First-principles data

r2SCAN meta-GGA predicts that the (101) surface of LaCoAs2 [P4/nmm] (10.9 Å film) (remark: doubtful: the cells may be in different spin or electronic states, so their differences needn't come from the stated change) has a net spin moment of 0.09 Bohr magnetons per atom. DFT-LDA gives HfNi5 [#216] a net spin moment of 0.00 Bohr magnetons per atom. r2SCAN meta-GGA gives a (10-11) slab of Fe2Ir3 [#166] (4.6 Å film) a net spin moment of 1.52 Bohr magnetons per atom. DFT (PBEsol) predicts that MnSn4Se5 [I4] has a net spin moment of 0.50 Bohr magnetons per atom. BEEF-vdW predicts that a (010) slab of GdSeO3Cl [#62] (3.5 Å film) has a net spin moment of 1.17 Bohr magnetons per atom. HSE06 hybrid DFT predicts that the (100) surface of Sc6RuCo [I4/mmm] (6.7 Å film) has a net spin moment of 0.23 Bohr magnetons per atom. HSE06 hybrid DFT gives a (010)-oriented film of Co2Ni3As2 (about 11 Å thick (on the ordered crystal's own axes), with Mn for the outermost Co) a net spin moment of 0.94 Bohr magnetons per atom. r²SCAN+rVV10 gives a freestanding sheet of GeTiSe3 [#148] (1 layer) a net spin moment of 0.06 Bohr magnetons per atom.